Calculated properties

SnCdLiNaS3Se (space group P1, #1) | PET-OMat-S+D3(BJ) (machine-learned potential) | Hill-averaged shear modulus GH: 9.12 GPa | Hill Young's modulus EH: 25.29 GPa | highest phonon frequency at q = 0 for the cell used in the calculation: 371.3 cm⁻¹ | Poisson's ratio νH in the Hill approximation: 0.387 | vL (polycrystal): 3.685 km/s | polycrystalline transverse sound velocity: 1.585 km/s
InHg2AgSe3S (space group Cm, #8) | MACE-MPA-0+D3(BJ) (machine-learned potential) | Hill-averaged shear modulus GH: 9.64 GPa | Hill Young's modulus EH: 26.58 GPa | highest phonon frequency at q = 0 for the cell used in the calculation: 277.8 cm⁻¹ | ΔE_mix vs. I-42m AgHg2InS4 and I-42m AgHg2InSe4: 1.746 meV/atom | Poisson's ratio νH in the Hill approximation: 0.378 | vL (polycrystal): 2.716 km/s
Ru3Zr5 (space group P4/mmm, #123) | MACE-MPA-0 (machine-learned potential) | Hill-averaged shear modulus GH: 57.85 GPa | Hill Young's modulus EH: 155.3 GPa | elastic constant C11: 275.8 GPa | elastic constant C12: 105.6 GPa | elastic constant C13: 114.1 GPa | elastic constant C33: 257.6 GPa
CsRbS (space group F-43m, #216) | DFT (PBEsol) | Hill-averaged shear modulus GH: 6.61 GPa | Hill Young's modulus EH: 17.49 GPa | elastic constant C11: 29.00 GPa | elastic constant C12: 10.24 GPa | elastic constant C44: 5.21 GPa
W4La2SiGe3C2 (space group I4mm, #107) | PET-OMAD-S (machine-learned potential) | Hill-averaged shear modulus GH: 86.97 GPa | Hill Young's modulus EH: 220.0 GPa | highest phonon frequency at q = 0 for the cell used in the calculation: 736.5 cm⁻¹ | ΔE_mix vs. P4/mmm LaW2Si2C and P4/mmm LaW2Ge2C: -3.500 meV/atom | Poisson's ratio νH in the Hill approximation: 0.265 | vL (polycrystal): 5.034 km/s
Ag5Co (space group Cmmm, #65) | PET-OMat-S (machine-learned potential) (remark: not the ground state) | Hill-averaged shear modulus GH: 24.82 GPa | Hill Young's modulus EH: 68.70 GPa | Poisson's ratio νH in the Hill approximation: 0.384 | vL (polycrystal): 3.659 km/s | polycrystalline transverse sound velocity: 1.588 km/s | Debye temperature ΘD from the average sound velocity: 208.4 K
Sc2CsF7 (space group Cmmm, #65) | SevenNet-0 (machine-learned potential) | Hill-averaged shear modulus GH: 38.30 GPa | Hill Young's modulus EH: 97.84 GPa | Poisson's ratio νH in the Hill approximation: 0.277 | vL (polycrystal): 5.708 km/s | polycrystalline transverse sound velocity: 3.169 km/s | Debye temperature ΘD from the average sound velocity: 421.5 K
Al3Ru4Ta (space group Pmmm, #47) | SevenNet-0 (machine-learned potential) | Hill-averaged shear modulus GH: 64.59 GPa | Hill Young's modulus EH: 175.6 GPa | Poisson's ratio νH in the Hill approximation: 0.359 | vL (polycrystal): 5.502 km/s | polycrystalline transverse sound velocity: 2.577 km/s | Debye temperature ΘD from the average sound velocity: 356.5 K
SrSnSO6 (space group P312) | DFT (PBEsol) | Hill-averaged shear modulus GH: 51.36 GPa | Hill Young's modulus EH: 133.6 GPa | elastic constant C11: 250.3 GPa | elastic constant C12: 126.2 GPa | elastic constant C13: 53.73 GPa
half-Heusler SnCoV | PET-OMAD-S (machine-learned potential) | Hill-averaged shear modulus GH: 54.74 GPa | Hill Young's modulus EH: 147.3 GPa | elastic constant C11: 270.1 GPa | elastic constant C12: 103.7 GPa | elastic constant C44: 41.10 GPa | Poisson's ratio νH in the Hill approximation: 0.346
BaCuSn (space group P-6m2) | SevenNet-0 (machine-learned potential) | Hill-averaged shear modulus GH: 13.67 GPa | Hill Young's modulus EH: 36.68 GPa | elastic constant C11: 61.87 GPa | elastic constant C12: 36.96 GPa | elastic constant C13: 26.52 GPa | elastic constant C33: 49.21 GPa
RbAgS (space group P63/mmc) | DFT (PBEsol) | Hill-averaged shear modulus GH: 20.28 GPa | Hill Young's modulus EH: 51.46 GPa | elastic constant C11: 90.11 GPa | elastic constant C12: 41.97 GPa | elastic constant C13: 15.34 GPa
Cu2KSbSe4 (space group I-42m, #121) | hybrid DFT (HSE06) | Hill-averaged shear modulus GH: 8.09 GPa | Hill Young's modulus EH: 22.59 GPa | elastic constant C11: 55.43 GPa | elastic constant C12: 45.52 GPa | elastic constant C13: 31.88 GPa | elastic constant C33: 32.35 GPa
CaRbSbCl6 (space group P312, #149) | DFT (PBEsol) | Hill-averaged shear modulus GH: 4.84 GPa | Hill Young's modulus EH: 12.92 GPa | elastic constant C11: 26.55 GPa | elastic constant C12: 16.42 GPa | elastic constant C13: 9.19 GPa
SnIn2Rh2 (space group P-3m1, #164) | PET-MAD-S 1.6 (machine-learned potential) | Hill-averaged shear modulus GH: 48.31 GPa | Hill Young's modulus EH: 127.8 GPa | elastic constant C11: 178.8 GPa | elastic constant C12: 91.13 GPa | elastic constant C13: 84.89 GPa | elastic constant C33: 203.6 GPa
Bi2Ba2O2S3 (space group C2/m, #12) | DFT (PBEsol) | Hill-averaged shear modulus GH: 25.23 GPa | Hill Young's modulus EH: 64.04 GPa | Poisson's ratio νH in the Hill approximation: 0.269 | vL (polycrystal): 3.557 km/s | polycrystalline transverse sound velocity: 1.999 km/s
Sc6Ca2O (space group Fm-3m, #225) | MACE-MPA-0 (machine-learned potential) | Hill-averaged shear modulus GH: 12.82 GPa | Hill Young's modulus EH: 35.27 GPa | elastic constant C11: 49.71 GPa | elastic constant C12: 45.77 GPa | elastic constant C44: 33.89 GPa | Poisson's ratio νH in the Hill approximation: 0.375
GePtO4 (space group Cmmm, #65) | MACE-MPA-0 (machine-learned potential) | Hill-averaged shear modulus GH: 77.94 GPa | Hill Young's modulus EH: 203.9 GPa | Poisson's ratio νH in the Hill approximation: 0.308 | vL (polycrystal): 5.718 km/s | polycrystalline transverse sound velocity: 3.010 km/s | Debye temperature ΘD from the average sound velocity: 455.1 K
MoAl2Sr2BaO9 (space group P-3m1, #164) | PET-MAD-S 1.6+D3(BJ) (machine-learned potential) | Hill-averaged shear modulus GH: 102.0 GPa | Hill Young's modulus EH: 254.1 GPa | elastic constant C11: 339.0 GPa | elastic constant C12: 96.33 GPa | elastic constant C13: 66.95 GPa | elastic constant C33: 358.2 GPa
Cu3SbS4 (space group P-43m, #215) | PET-OMAD-S (machine-learned potential) | Hill-averaged shear modulus GH: 21.16 GPa | Hill Young's modulus EH: 58.12 GPa | elastic constant C11: 93.36 GPa | elastic constant C12: 68.18 GPa | elastic constant C44: 29.96 GPa | Poisson's ratio νH in the Hill approximation: 0.373
PtRu3Y2 (space group R-3m, #166) | SevenNet-0 (machine-learned potential) | Hill-averaged shear modulus GH: 25.34 GPa | Hill Young's modulus EH: 72.64 GPa | elastic constant C11: 225.6 GPa | elastic constant C12: 175.7 GPa | elastic constant C13: 146.5 GPa | elastic constant C33: 249.1 GPa
SnCu2Au2Sb (space group I4mm, #107) | MACE-MPA-0 (machine-learned potential) | Hill-averaged shear modulus GH: 21.31 GPa | Hill Young's modulus EH: 58.67 GPa | elastic constant C11: 102.0 GPa | elastic constant C12: 60.22 GPa | elastic constant C13: 69.32 GPa | elastic constant C33: 112.7 GPa
Ag2GeMoN4 (space group I-4) | DFT (PBEsol) | Hill-averaged shear modulus GH: 33.60 GPa | Hill Young's modulus EH: 93.28 GPa | elastic constant C11: 173.3 GPa | elastic constant C12: 117.3 GPa | elastic constant C13: 121.5 GPa
TlLiS (space group P3m1, #156) | MACE-MPA-0 (machine-learned potential) | Hill-averaged shear modulus GH: 7.07 GPa | Hill Young's modulus EH: 18.45 GPa | elastic constant C11: 42.50 GPa | elastic constant C12: 14.70 GPa | elastic constant C13: 9.28 GPa | elastic constant C33: 13.99 GPa
Ga4PAs2Sb (space group Amm2, #38) | DFT (PBEsol) | Hill-averaged shear modulus GH: 40.34 GPa | Hill Young's modulus EH: 100.5 GPa | Poisson's ratio νH in the Hill approximation: 0.246 | Vickers hardness HV from an empirical formula: 6.091 GPa | vL (polycrystal): 4.822 km/s | polycrystalline transverse sound velocity: 2.799 km/s
B5AlP4As2 (space group P3m1, #156) | PET-MAD-S 1.6 (machine-learned potential) | Hill-averaged shear modulus GH: 103.2 GPa | Hill Young's modulus EH: 244.6 GPa | elastic constant C11: 282.8 GPa | elastic constant C12: 54.78 GPa | elastic constant C13: 41.05 GPa | elastic constant C33: 325.5 GPa
Ca2K2IBr5 (space group Amm2, #38) | DFT (PBEsol) | Hill-averaged shear modulus GH: 6.08 GPa | Hill Young's modulus EH: 16.46 GPa | highest phonon frequency at q = 0 for the cell used in the calculation: 213.0 cm⁻¹ | ΔE_mix vs. Cmcm KCaBr3 and Cmcm KCaI3: 7.850 meV/atom | Poisson's ratio νH in the Hill approximation: 0.353 | vL (polycrystal): 2.774 km/s
BiSr4Te2Br (space group I4/mmm, #139) | PET-OMat-S (machine-learned potential) | Hill-averaged shear modulus GH: 17.19 GPa | Hill Young's modulus EH: 42.69 GPa | elastic constant C11: 68.96 GPa | elastic constant C12: 10.60 GPa | elastic constant C13: 10.31 GPa | elastic constant C33: 49.94 GPa
Ga3PtY3Si2 (space group P-62m, #189) | SevenNet-0 (machine-learned potential) | Hill-averaged shear modulus GH: 20.73 GPa | Hill Young's modulus EH: 57.40 GPa | elastic constant C11: 94.79 GPa | elastic constant C12: 72.67 GPa | elastic constant C13: 69.58 GPa | elastic constant C33: 142.5 GPa
hexagonal MoSi2 | DFT (r2SCAN) | Hill-averaged shear modulus GH: 164.4 GPa | Hill Young's modulus EH: 395.6 GPa | elastic constant C11: 440.7 GPa | elastic constant C12: 76.27 GPa | elastic constant C13: 130.2 GPa [expt.: MoSi2 (I4/mmm): shear modulus 191 GPa, Young's modulus 407 GPa (ceramic, sintered)]
Ga3In3As2Sb4 (space group Pmm2, #25) | PET-OMAD-S (machine-learned potential) | Hill-averaged shear modulus GH: 23.13 GPa | Hill Young's modulus EH: 59.86 GPa | Poisson's ratio νH in the Hill approximation: 0.294 | Vickers hardness HV from an empirical formula: 3.493 GPa | vL (polycrystal): 3.759 km/s | polycrystalline transverse sound velocity: 2.031 km/s
AlSc4Mg3 (space group P4/mmm, #123) | MACE-MPA-0 (machine-learned potential) | Hill-averaged shear modulus GH: 32.29 GPa | Hill Young's modulus EH: 81.39 GPa | elastic constant C11: 78.36 GPa | elastic constant C12: 47.09 GPa | elastic constant C13: 48.50 GPa | elastic constant C33: 66.31 GPa